Computed values

According to MACE-MPA-0 (machine-learned potential), CaCo2SiGa [#107] (on the lattice of CaCo2SiSb) has a lowest optical phonon at the zone centre (negative if imaginary) of 130.9 cm⁻¹.
According to MACE-MPA-0 (machine-learned potential), Mg4InGaP2N8 [#6] has a shear modulus (Hill average) of 76.81 GPa, a Young's modulus (Hill average) of 195.1 GPa, a Poisson's ratio (Hill average) of 0.270, a longitudinal speed of sound in a polycrystal of 7.764 km/s, a transverse speed of sound in a polycrystal of 4.360 km/s and an elastic Debye temperature of 636.2 K.